Simulation summary

With PBE, we obtain for Ag₂InGaS₄ (I-4) a volume per atom of 24 A^3/atom.